With transition-state theory on optB88-vdW//r2SCAN+rVV10, we obtain for the reaction Hf(MeCp)2Me(OMe) → C14H19HfO* + H* (by C-H scission; Hf(MeCp)2Me(OMe) = methoxo(methyl)bis(methylcyclopentadienyl)hafnium) at a full inhibitor layer of pyridine (bound by pyridine → pyridine*; 2.5 per nm²), less one molecule per cell, on pristine Ru(0001) (1.57 nm² slab cell, gas phase at 10 Pa) (remark: not checked against measurements; an unconfirmed saddle; with estimated vibrations) a Arrhenius activation energy of the reaction from the adsorbed state (250 °C) of 0.26 eV, a log10 of the rate constant of the reaction from the adsorbed state in s⁻¹ (250 °C) of 10.6, a log10 of the reverse rate constant in s⁻¹ (250 °C) of 5.4 and a log10 of the reaction probability per collision (250 °C) of 0.0. Calculations on delta′-NbN in No. 194 (at the r2SCAN equilibrium geometry) with LAK + Boltzmann transport with a constant mean free path (remark: not checked against measurements) yield a transverse orbital magnetoresistance Δρ/ρ (averaged over three axes, with field times mean free path at 100 T nm) of 0.34 %, a transverse orbital magnetoresistance Δρ/ρ (averaged over three axes, with field times mean free path at 1000 T nm) of 23 %, a longitudinal orbital magnetoresistance Δρ/ρ (averaged over three axes, with field times mean free path at 100 T nm) of 0.014 % and a longitudinal orbital magnetoresistance Δρ/ρ (averaged over three axes, with field times mean free path at 1000 T nm) of 0.60 %. With RPBE//rev-vdW-DF2, we obtain for AlHCl on Cu(111) (remark: the same calculation in rev-vdW-DF2 missed its lab check) a formation energy (against Al(s) and HCl(g)) of -1.25 eV. Calculations on the reaction CH3N* → CH3* + N* on Al/Rh-terminated RhAl(110) with harmonic transition-state theory on RPBE//rev-vdW-DF2 yield a log10 of the forward rate constant in s⁻¹ (200 °C) of -8.6, a log10 of the forward rate constant in s⁻¹ (300 °C) of -4.9, a log10 of the forward rate constant in s⁻¹ (400 °C) of -2.2 and a log10 of the backward rate constant in s⁻¹ (300 °C, per site at unit coverages) of 2.8. With r2SCAN+rVV10, we obtain for a polar o-phase (Pca21) ZrO2 (101) film with 8 layers of metal ions and vacuum on both sides (polar axis [001], HF-covered surfaces (3 HF/37 Å² each)) (remark: not checked against measurements; it may have no barrier to the lower form; only metastable) a mean bond length in cation layer 7 (counted from the polarization's positive face) of 2.156 Å and a mean bond length in cation layer 8 (counted from the polarization's positive face) of 2.085 Å. Calculations on a Zn atom (bonded to 4 O at 1.92 to 2.05 Å) in amorphous Ga-Zn mixed oxide with a molar Ga-to-Zn ratio of 1:5 (quenched sample no. 2, free of defects) with r2SCAN with semicore states (remark: such values missed their lab check; a learned potential made the glass) yield a quadrupole coupling C_Q of ⁶⁷Zn of 22.4 MHz. Calculations on oxygen vacancy in amorphous In–Zn–O (In:Zn = 1:3) (153-atom supercell, sample 4) with r2SCAN + transition-state theory (remark: a learned potential made the glass; not checked against measurements) yield a log10 of the defect's diffusivity in cm²/s (at 100 °C, Fermi level at the conduction band minimum, with trapping at charge 0) of -18.9, a log10 of the defect's diffusivity in cm²/s (at 200 °C, Fermi level at the conduction band minimum, with trapping at charge 0) of -15.5, a log10 of the defect's diffusivity in cm²/s (at 300 °C, Fermi level at the conduction band minimum, with trapping at charge 0) of -13.4 and a log10 of the defect's diffusivity in cm²/s (at 400 °C, Fermi level at the conduction band minimum, with trapping at charge 0) of -11.9. With HSE06 + Boltzmann transport with a constant mean free path, we obtain for α-Rh2As (at the r2SCAN equilibrium geometry) (remark: the same calculation in r2SCAN missed its lab check) an apparent carrier density from the size of the mean Hall coefficient at 295 K of 2.27 ×10²² cm⁻³ and a Hall mobility at 295 K per nm of mean free path of 2.65 cm²/(V s). With r2SCAN-D4//rev-vdW-DF2, we obtain for gaseous Ga2(C5H10N)2H4 in the saturated vapor over solid Ga2(C5H10N)2H4 (C5H10N has SMILES C1CC[N-]CC1) (molecular crystal, sp. gr. P21/c, Z(primitive) = 2) (remark: the same calculation in rev-vdW-DF2 missed its lab check on differences between like compounds; melting and decomposition are ignored; this method overstates metal-organics' vapor pressures, on average over tenfold) a mole fraction (at the temperature where the vapor pressure is 1 Torr) of 1. Measurements on Ti2Zn (I4/mmm) find a = 3.04, c = 10.7 Å (MoSi2 type). Calculations on MoSi2-type Ti2Zn with DFT (PBEsol) yield a lattice constant a of 2.961 Å and a lattice constant c of 10.737 Å. Calculations on one Y atom on free-standing pristine monolayer 1H-MoSe2 with RPBE on r2SCAN+rVV10 geometries (remark: the same calculation in r2SCAN+rVV10 missed its lab check) yield a binding energy (at its deepest site, against the free atom, positive if bound) of 1.40 eV and an energy relative to the free atom (at the transition state for passing through) of 0.72 eV. Calculations on the reaction [C2H2N3]* + Hf(NMe2)4 → NMe2* + [C2H2N3]Hf(NMe2)3 (Hf(NMe2)4 = tetrakis(dimethylamido)hafnium) at a full inhibitor layer of 1,2,4-triazole (bound by triazole + OH* → C2H2N3* + H2O; 3.4 per nm²) on a-SiO2 (4.1 OH/nm²) (1.45 nm² slab cell, gas phase at 10 Pa) with transition-state theory on r2SCAN+rVV10 (remark: not checked against measurements; from a constrained structure, not a true saddle; one patch of a glass that a learned potential made; the slab has a lower form; with estimated vibrations) yield a Arrhenius activation energy of the reaction from the adsorbed state (250 °C) of 0.81 eV, a log10 of the prefactor of the reaction from the adsorbed state in s⁻¹ (250 °C) of 13.1, a log10 of the rate constant of the reaction from the adsorbed state in s⁻¹ (250 °C) of 5.3, a log10 of the reverse rate constant in s⁻¹ (250 °C) of -1.5 and a log10 of the reaction probability per collision (250 °C) of -7.0. With ωB97X-D3(BJ), we obtain for gaseous TeH(OSiMe3)⁺ (doublet, cation of: hydrido(trimethylsiloxo)tellurium) a zero-point energy of 3.338 eV. With PBE0-D3(BJ)//ωB97X-D3(BJ), we obtain for the reaction OsOCl(g) → OsO(g) + Cl(g) (remark: not checked against measurements; a ground state's spin is unsure; lacks the spin-orbit correction) a bond dissociation energy at 0 K of 4.49 eV. With r2SCAN+rVV10, we obtain for B-doped wurtzite AlN with B on 4.17% of cation sites (ε = +3% (biaxial), (0001) film, Al46B2N48 SQS supercell, collective wurtzite-to-wurtzite inversion via the layered-hexagonal geometry) a volume per cation site (at the transition state) of 18.80 Å³, a c/a ratio (at the transition state) of 1.356 and a theoretical band gap (at the transition state) of 3.85 eV. With ωB97X-D3(BJ), we obtain for gaseous Ta(NtBu)(NEtMe)3⁺ (doublet, cation of: (tert-butylimido)tris(ethylmethylamido)tantalum (TBTEMT)) a zero-point energy of 12.520 eV. Calculations on the band of the N-H stretch of weakly hydrogen-bonded NH bonded to two Si (one mode per cell) on Si3N4 (amorphous, surface NH2: 4.3 nm⁻², surface NH: 4.3 nm⁻²) (cell area 1.2 nm²) with rev-vdW-DF2 (remark: not checked against measurements; one small patch, and a learned potential made the glass) yield an infrared intensity (per cell, field normal to the surface) of 7.6 km/mol. Calculations on Ca on Al's site in Al2Ca in Fd-3m with r2SCAN + dilute-defect thermodynamics (remark: not checked against measurements) yield an effective (Arrhenius) formation energy at 300 °C (stoichiometric crystal) of 2.01 eV, an effective (Arrhenius) formation energy at 300 °C (0.2 at.% excess Al) of 3.35 eV and an effective (Arrhenius) formation energy at 300 °C (0.2 at.% excess Ca) of 0.00 eV. With ωB97M-V//ωB97X-D3(BJ) (ωB97X-V for some structures), we obtain for the bimolecular oxidative-addition reaction between Ru(C6H6)(g) and NH3(g) producing RuH(C6H6)(NH2)(g) (remark: this method missed its lab check on activation energies) an activation enthalpy at 298 K (from separated reactants, singlet path) of 30.9 kJ/mol. With PBEsol on HSE06 geometries, we obtain for a Si dangling bond (backed by two Si and one O) (charge 0; spin moment 1 μB; 0.6 Å into the Si from the interface; nearest its centre are Si at 0.0 Å, O at 1.6 Å and Si at 2.3 Å) in a stack of HfO2/Si(001) (remark: atoms' shifts narrowly missed their lab check; one small model of the interface) an initial-state Si 2p binding-energy shift caused by the defect (mean over 2 atoms 3.8 Å from the defect's centre) of 0.01 eV, an initial-state Si 2p binding-energy shift caused by the defect (mean over 2 atoms 3.9 Å from the defect's centre) of 0.01 eV, an initial-state O 1s binding-energy shift caused by the defect (mean over 2 atoms 4.0 Å from the defect's centre) of 0.00 eV, an initial-state O 1s binding-energy shift caused by the defect (one atom 4.1 Å from the defect's centre) of 0.02 eV, an initial-state Si 2p binding-energy shift caused by the defect (one atom 4.2 Å from the defect's centre) of 0.00 eV and an initial-state Si 2p binding-energy shift caused by the defect (one atom 4.3 Å from the defect's centre) of 0.00 eV. With HSE06 + transition-state theory with r2SCAN prefactors, we obtain for interstitial H in amorphous InGaZnO4 (cooled at 3 K/ps) (168-atom sample no. 5) (remark: a learned potential made the glass; the activation energy is too high, to judge by measurements) a log10 of the defect's diffusivity in cm²/s (charge +1, at 100 °C) of -15.5, a log10 of the defect's diffusivity in cm²/s (charge +1, at 200 °C) of -12.6, a log10 of the defect's diffusivity in cm²/s (charge +1, at 300 °C) of -10.7 and a log10 of the defect's diffusivity in cm²/s (charge +1, at 400 °C) of -9.4. With r2SCAN+rVV10, we obtain for Sn vacancy in freestanding monolayer 1T-SnSe2 (remark: the carrier is lower when delocalised; the same atoms are lower as another defect; such values missed their lab check) a transition level above valence band (0/-1) of 1.42 eV, a transition level below conduction band (0/-1) of -0.31 eV and a transition level relative to the vacuum level (0/-1) of -4.92 eV. With B3LYP-D4/C-PCM, we obtain for the intermediate in the aqueous cleavage of the Si-N bond of Si(NH2)3-N(SiH3)2 (a cluster model of silicon nitride) by HF2⁻ (3 further explicit waters, etchant at 1 mol/L, associative path; at this point: adduct) a Si-N distance (bond to the leaving group) of 1.777 Å, a Si-F distance (new bond) of 1.723 Å and an angle between the new bond and the bond to the leaving group of 96 degrees. With r2SCAN+rVV10 with PBEsol's Born charges and ε∞, we obtain for perovskite SrTiO3 with 1 Sr replaced by Ba in a supercell of 4 formula units (film with -1% equibiaxial strain in the (001) plane, P4mm symmetry, axes apc ≤ bpc, monodomain, cell fully clamped, 0 K) (remark: this method missed its lab check; for one orientation of the dopants; the cell is polar, so this may be a frozen ferroelectric's response; omits the quantum motion that keeps real SrTiO3 non-polar) a mean static permittivity of 192, a static permittivity normal to the film of 56.2, a static permittivity along a of 260, a static permittivity along b of 260 and a static permittivity along c of 56.2. Calculations on the reaction TiCl4(g) + 5/2 SiH4(g) → TiSi2(s) + 1/2 SiCl2(g) + 7/2 H2(g) + 3 HCl(g) with ωB97M-V with measured sublimation enthalpies and rev-vdW-DF2's formation energy of the solid (remark: this method missed its lab check) yield a reaction enthalpy at 298 K of 1.59 eV. Calculations on the gas-phase ion-pair formation e⁻ + P(vinyl)3 → P(vinyl)2⁺ + C2H3⁻ + e⁻ with r2SCAN-D4//ωB97X-D3(BJ) (remark: not checked against measurements) yield a thermochemical threshold energy at 0 K of 9.90 eV. With PBE0-D3(BJ), we obtain for the gas-phase reaction Be(NMe2)2 → BeH(NMe2) + MeN=CH2 (remark: not checked against measurements; the saddle lies below the separated products) an activation enthalpy at 298 K (one step) of 166.7 kJ/mol and an activation entropy at 298 K and 1 bar (one step) of 6 J/(mol K). With ωB97M-V//r2SCAN+rVV10, we obtain for the reaction Ga* + 3 HCl(g) + CO(g) → Ga vacancy holding 3 H + GaCl3(CO)(g) at a top Ga atom (originally bonded to 3 O) on bare β-Ga2O3(010) (1.37 nm² cell) (remark: not checked against measurements; the surface is metastable, as it has a lower form) an overall reaction energy per atom removed of -4.19 eV. Calculations on the reaction W((CH3)3CN)2(N(CH3)2)2* + O* → W((CH3)3CN)2(CH3NCH2)(N(CH3)2)* + OH* on W(110) with rev-vdW-DF2 yield a C-H distance in the transition state (breaking bond) of 1.52 Å, a H-O distance in the transition state (forming bond) of 1.21 Å, a magnitude of the transition state's imaginary frequency (rigid slab) of 1253 cm-1, a net Bader charge on the adsorbate in the transition state of -2.53 e and a zero-point correction to the forward barrier of -0.13 eV. Calculations on an O atom (bonded to 4 In at 2.12 to 2.41 Å) in amorphous oxide with a metal composition of In:Ga:Zn = 3:1:1 (quenched sample no. 2, free of defects) with HSE06 on r2SCAN geometries (remark: such values missed their lab check; a learned potential made the glass) yield a quadrupole coupling C_Q of ¹⁷O of 3.43 MHz. With r2SCAN+rVV10, we obtain for adsorbed C2H2 on clean TiN(100) (molecularly adsorbed at 0.86 per nm²) a shortest bond from adsorbate C to surface Ti of 2.15 Å, a largest change in C-C bond length on adsorption of 0.150 Å and a largest change in C-H bond length on adsorption of 0.039 Å. With r2SCAN + Boltzmann transport with a constant mean free path, we obtain for digenite (Cu9S5) (at the r2SCAN equilibrium geometry) (remark: not checked against measurements) a transverse orbital magnetoresistance Δρ/ρ (averaged over three axes, with field times mean free path at 100 T nm) of 3.5 %, a transverse orbital magnetoresistance Δρ/ρ (averaged over three axes, with field times mean free path at 1000 T nm) of 78 %, a longitudinal orbital magnetoresistance Δρ/ρ (averaged over three axes, with field times mean free path at 100 T nm) of 2.6 % and a longitudinal orbital magnetoresistance Δρ/ρ (averaged over three axes, with field times mean free path at 1000 T nm) of 41 %.